1. trigonal TiPt2Se3Te3 (#156), constrained to the HfPt2Se3Te3 lattice: rVV10 second-order elastic constant C33 32.03 GPa, second-order elastic constant C44 16.56 GPa, Poisson's ratio from the Hill-averaged bulk and shear moduli 0.248
2. hexagonal Mo4AlGeC2 (#187), constrained to the Nb4AlGeC2 lattice: DFT (r2SCAN) second-order elastic constant C33 245.3 GPa, second-order elastic constant C44 76.54 GPa, Poisson's ratio from the Hill-averaged bulk and shear moduli 0.269, longitudinal sound velocity vl (polycrystalline) 5.724 km s⁻¹, transverse sound velocity vt of the polycrystalline aggregate 3.220 km s⁻¹, Debye temperature from elastic wave velocities 437.9 K
3. NiAgCu2In2 (P3m1): DFT (PBEsol) second-order elastic constant C33 223.3 GPa, second-order elastic constant C44 33.79 GPa, Poisson's ratio from the Hill-averaged bulk and shear moduli 0.355, longitudinal sound velocity vl (polycrystalline) 4.277 km s⁻¹, transverse sound velocity vt of the polycrystalline aggregate 2.026 km s⁻¹, Debye temperature from elastic wave velocities 274.8 K
4. hexagonal ZrS2 (#186), constrained to the ZrSe2 lattice: rVV10 second-order elastic constant C33 5.51 GPa, second-order elastic constant C44 2.83 GPa, Poisson's ratio from the Hill-averaged bulk and shear moduli 0.149
5. SrLa4Mg (P4/mmm): WC second-order elastic constant C33 38.48 GPa, second-order elastic constant C44 25.09 GPa, Poisson's ratio from the Hill-averaged bulk and shear moduli 0.272, longitudinal sound velocity vl (polycrystalline) 2.985 km s⁻¹, transverse sound velocity vt of the polycrystalline aggregate 1.669 km s⁻¹, Debye temperature from elastic wave velocities 168.4 K
6. tetragonal Ti2Ir2Co2CdGa (#115): DFT (PBEsol) second-order elastic constant C33 269.1 GPa, second-order elastic constant C44 113.4 GPa, Poisson's ratio from the Hill-averaged bulk and shear moduli 0.332, longitudinal sound velocity vl (polycrystalline) 5.240 km s⁻¹, transverse sound velocity vt of the polycrystalline aggregate 2.630 km s⁻¹, Debye temperature from elastic wave velocities 366.8 K
7. Cs4KCuO2Te (P4/mmm), on the lattice of Cs4KCuO2Se: DFT (PBEsol) second-order elastic constant C33 54.41 GPa, second-order elastic constant C44 4.27 GPa, Poisson's ratio from the Hill-averaged bulk and shear moduli 0.356, longitudinal sound velocity vl (polycrystalline) 2.850 km s⁻¹, transverse sound velocity vt of the polycrystalline aggregate 1.346 km s⁻¹, Debye temperature from elastic wave velocities 140.0 K
8. tetragonal Ta3Nb4 (#139): DFT (PBEsol) second-order elastic constant C33 279.5 GPa, second-order elastic constant C44 43.03 GPa, Poisson's ratio from the Hill-averaged bulk and shear moduli 0.378, longitudinal sound velocity vl (polycrystalline) 4.608 km s⁻¹, transverse sound velocity vt of the polycrystalline aggregate 2.042 km s⁻¹, Debye temperature from elastic wave velocities 263.8 K
9. tetragonal K2GeBr6 (#87): DFT (r2SCAN) second-order elastic constant C33 21.82 GPa, second-order elastic constant C44 5.05 GPa, Poisson's ratio from the Hill-averaged bulk and shear moduli 0.335, longitudinal sound velocity vl (polycrystalline) 2.405 km s⁻¹, transverse sound velocity vt of the polycrystalline aggregate 1.197 km s⁻¹, Debye temperature from elastic wave velocities 127.0 K
10. SnBr2 (P-3m1): BEEF-vdW second-order elastic constant C33 14.20 GPa, second-order elastic constant C44 3.98 GPa, Poisson's ratio from the Hill-averaged bulk and shear moduli 0.297
11. Mg2Ir3Ga (R-3m): DFT (r2SCAN) second-order elastic constant C33 286.2 GPa, second-order elastic constant C44 57.43 GPa, Poisson's ratio from the Hill-averaged bulk and shear moduli 0.353, longitudinal sound velocity vl (polycrystalline) 4.626 km s⁻¹, transverse sound velocity vt of the polycrystalline aggregate 2.206 km s⁻¹, Debye temperature from elastic wave velocities 292.5 K
12. tetragonal Hf4Mn (#87), constrained to the Ta4Mn lattice: DFT (r2SCAN) second-order elastic constant C33 344.9 GPa, second-order elastic constant C44 69.50 GPa, Poisson's ratio from the Hill-averaged bulk and shear moduli 0.343, longitudinal sound velocity vl (polycrystalline) 4.412 km s⁻¹, transverse sound velocity vt of the polycrystalline aggregate 2.157 km s⁻¹, Debye temperature from elastic wave velocities 283.0 K
13. Y2NbCu6 (P6/mmm): DFT (PBEsol) second-order elastic constant C33 134.2 GPa, second-order elastic constant C44 41.73 GPa, Poisson's ratio from the Hill-averaged bulk and shear moduli 0.327, longitudinal sound velocity vl (polycrystalline) 4.703 km s⁻¹, transverse sound velocity vt of the polycrystalline aggregate 2.383 km s⁻¹, Debye temperature from elastic wave velocities 318.8 K
14. BaPdCuGa (R3m): hybrid DFT (HSE06) second-order elastic constant C33 76.34 GPa, second-order elastic constant C44 9.13 GPa, Poisson's ratio from the Hill-averaged bulk and shear moduli 0.342, longitudinal sound velocity vl (polycrystalline) 3.429 km s⁻¹, transverse sound velocity vt of the polycrystalline aggregate 1.682 km s⁻¹, Debye temperature from elastic wave velocities 195.4 K
15. rhombohedral InTlF6 (#148): DFT (r2SCAN) second-order elastic constant C33 68.22 GPa, second-order elastic constant C44 34.62 GPa, Poisson's ratio from the Hill-averaged bulk and shear moduli 0.229, longitudinal sound velocity vl (polycrystalline) 2.885 km s⁻¹, transverse sound velocity vt of the polycrystalline aggregate 1.711 km s⁻¹, Debye temperature from elastic wave velocities 228.8 K
16. tetragonal Au5NiSb (#123): DFT (r2SCAN) second-order elastic constant C33 145.0 GPa, second-order elastic constant C44 28.77 GPa, Poisson's ratio from the Hill-averaged bulk and shear moduli 0.412, longitudinal sound velocity vl (polycrystalline) 3.152 km s⁻¹
17. rhombohedral Hf2PtNiSi2 (#160), constrained to the Ti2PtNiSi2 lattice: DFT (r2SCAN) second-order elastic constant C33 408.0 GPa, second-order elastic constant C44 102.1 GPa, Poisson's ratio from the Hill-averaged bulk and shear moduli 0.327, longitudinal sound velocity vl (polycrystalline) 5.744 km s⁻¹, transverse sound velocity vt of the polycrystalline aggregate 2.914 km s⁻¹, Debye temperature from elastic wave velocities 389.4 K
18. rhombohedral Mg2Cd3S3Te2 (#160): DFT (PBEsol) second-order elastic constant C33 80.43 GPa, second-order elastic constant C44 12.21 GPa, Poisson's ratio from the Hill-averaged bulk and shear moduli 0.358, longitudinal sound velocity vl (polycrystalline) 3.936 km s⁻¹, transverse sound velocity vt of the polycrystalline aggregate 1.851 km s⁻¹, Debye temperature from elastic wave velocities 205.2 K
19. La2SnBr2 (P-3m1): rev-vdW-DF2 second-order elastic constant C33 20.50 GPa, second-order elastic constant C44 15.33 GPa, Poisson's ratio from the Hill-averaged bulk and shear moduli 0.267
20. trigonal W2RuPd2Si4 (#156): DFT (PBEsol) second-order elastic constant C33 259.1 GPa, second-order elastic constant C44 55.92 GPa, Poisson's ratio from the Hill-averaged bulk and shear moduli 0.371, longitudinal sound velocity vl (polycrystalline) 5.241 km s⁻¹, transverse sound velocity vt of the polycrystalline aggregate 2.372 km s⁻¹, Debye temperature from elastic wave velocities 314.9 K
21. tetragonal Ru5Au (#123): DFT (r2SCAN) second-order elastic constant C33 387.2 GPa, second-order elastic constant C44 146.3 GPa, Poisson's ratio from the Hill-averaged bulk and shear moduli 0.286, longitudinal sound velocity vl (polycrystalline) 5.806 km s⁻¹, transverse sound velocity vt of the polycrystalline aggregate 3.177 km s⁻¹, Debye temperature from elastic wave velocities 435.5 K
22. tetragonal Sc4RuFe (#97), under an applied pressure of 4 GPa: DFT (PBEsol) second-order elastic constant C33 188.4 GPa, second-order elastic constant C44 16.77 GPa, Poisson's ratio from the Hill-averaged bulk and shear moduli 0.372, longitudinal sound velocity vl (polycrystalline) 5.455 km s⁻¹, transverse sound velocity vt of the polycrystalline aggregate 2.459 km s⁻¹, Debye temperature from elastic wave velocities 315.9 K
23. rhombohedral ZnTe (#160): DFT (LDA) second-order elastic constant C33 107.0 GPa, second-order elastic constant C44 21.79 GPa, Poisson's ratio from the Hill-averaged bulk and shear moduli 0.296, longitudinal sound velocity vl (polycrystalline) 3.915 km s⁻¹, transverse sound velocity vt of the polycrystalline aggregate 2.108 km s⁻¹, Debye temperature from elastic wave velocities 232.6 K; vs lab value: ZnTe (F-43m): Poisson's ratio 0.3, longitudinal speed of sound 3.8 km/s (298 K), Debye temperature 219.3 K (calorimetric, extrapolated to 0 K)
24. tetragonal CsRbPtH4 (#119): DFT (PBEsol) second-order elastic constant C33 29.72 GPa, second-order elastic constant C44 6.49 GPa, Poisson's ratio from the Hill-averaged bulk and shear moduli 0.323, longitudinal sound velocity vl (polycrystalline) 2.205 km s⁻¹, transverse sound velocity vt of the polycrystalline aggregate 1.128 km s⁻¹, Debye temperature from elastic wave velocities 134.5 K
25. tetragonal Rh2CuAl3 (#123): DFT (r2SCAN) second-order elastic constant C33 258.5 GPa, second-order elastic constant C44 119.0 GPa, Poisson's ratio from the Hill-averaged bulk and shear moduli 0.274, longitudinal sound velocity vl (polycrystalline) 6.523 km s⁻¹, transverse sound velocity vt of the polycrystalline aggregate 3.637 km s⁻¹, Debye temperature from elastic wave velocities 511.2 K
26. Ruddlesden-Popper Ba2SnO4 (I4/mmm): DFT (PBEsol) second-order elastic constant C33 203.5 GPa, second-order elastic constant C44 42.82 GPa, Poisson's ratio from the Hill-averaged bulk and shear moduli 0.286, longitudinal sound velocity vl (polycrystalline) 5.218 km s⁻¹, transverse sound velocity vt of the polycrystalline aggregate 2.854 km s⁻¹, Debye temperature from elastic wave velocities 374.5 K
27. tetragonal ZrPd5Ga (#123): SG4 second-order elastic constant C33 248.1 GPa, second-order elastic constant C44 85.66 GPa, Poisson's ratio from the Hill-averaged bulk and shear moduli 0.315, longitudinal sound velocity vl (polycrystalline) 5.136 km s⁻¹, transverse sound velocity vt of the polycrystalline aggregate 2.671 km s⁻¹, Debye temperature from elastic wave velocities 354.8 K
28. trigonal Ba2PbS3 (#164), constrained to the Ba2CaS3 lattice: DFT (r2SCAN) second-order elastic constant C33 83.84 GPa, second-order elastic constant C44 43.20 GPa, Poisson's ratio from the Hill-averaged bulk and shear moduli 0.293, longitudinal sound velocity vl (polycrystalline) 4.205 km s⁻¹, transverse sound velocity vt of the polycrystalline aggregate 2.274 km s⁻¹, Debye temperature from elastic wave velocities 244.2 K
29. tetragonal SnC2Si13 (#111): DFT (PBEsol) second-order elastic constant C33 161.0 GPa, second-order elastic constant C44 71.47 GPa, Poisson's ratio from the Hill-averaged bulk and shear moduli 0.254, empirical Vickers hardness estimate 9.166 GPa, longitudinal sound velocity vl (polycrystalline) 7.896 km s⁻¹, transverse sound velocity vt of the polycrystalline aggregate 4.533 km s⁻¹
30. tetragonal OsAl2B2 (#127), constrained to the FeAl2B2 lattice: DFT (r2SCAN) second-order elastic constant C33 518.5 GPa, second-order elastic constant C44 118.2 GPa, Poisson's ratio from the Hill-averaged bulk and shear moduli 0.275, longitudinal sound velocity vl (polycrystalline) 7.921 km s⁻¹, transverse sound velocity vt of the polycrystalline aggregate 4.414 km s⁻¹, Debye temperature from elastic wave velocities 691.0 K
31. hexagonal KYbSe2 (#194): DFT (PBEsol) second-order elastic constant C33 71.54 GPa, second-order elastic constant C44 24.43 GPa, Poisson's ratio from the Hill-averaged bulk and shear moduli 0.240, longitudinal sound velocity vl (polycrystalline) 3.666 km s⁻¹, transverse sound velocity vt of the polycrystalline aggregate 2.144 km s⁻¹, Debye temperature from elastic wave velocities 235.3 K
32. tetragonal Rb2SI4 (#139): hybrid DFT (HSE06) second-order elastic constant C33 13.23 GPa, second-order elastic constant C44 3.97 GPa, Poisson's ratio from the Hill-averaged bulk and shear moduli 0.263, longitudinal sound velocity vl (polycrystalline) 1.920 km s⁻¹, transverse sound velocity vt of the polycrystalline aggregate 1.089 km s⁻¹, Debye temperature from elastic wave velocities 99.33 K